First-principles data

| compound | space group | case | theory | remark | substitutional energy [eV] |
|---|---|---|---|---|---|
| rubidium potassium silver antimonide (Rb$_{3}$KAg$_{2}$Sb$_{2}$) | Pm, #6 | Ba on the K site, site fraction 1/4 | r²SCAN | doubtful | 0.03 |
| BeCd4Te5 | Cm | Sb substituting for Te (next to 1 Be), 1 in 15 | MACE-MPA-0 (machine-learned potential) | - | 1.16 |